DFT results

Q: What does GGA-PBEsol give for TaNbW2Mo8 (P-1)?
A: The vL (polycrystal) is 5.952 km s⁻¹, the polycrystalline shear wave velocity is 3.172 km s⁻¹ and the Debye temperature from elastic constants is 421.2 K.

Task: estimate the GGA-PBEsol result for FeCoSnSi3 (C2).
Answer: vL (polycrystal) 6.641 km s⁻¹, polycrystalline shear wave velocity 3.689 km s⁻¹ and Debye temperature from elastic constants 515.5 K

Q: What does GGA-PBEsol give for BaZnCd (C2/m)?
A: The vL (polycrystal) is 2.747 km s⁻¹, the polycrystalline shear wave velocity is 1.352 km s⁻¹ and the Debye temperature from elastic constants is 150.2 K.

Task: estimate the SevenNet-l3i5 (machine-learned potential) result for Cu3SbS4 (P-43m).
Answer: vL (polycrystal) 4.434 km s⁻¹, polycrystalline shear wave velocity 1.937 km s⁻¹ and Debye temperature from elastic constants 240.4 K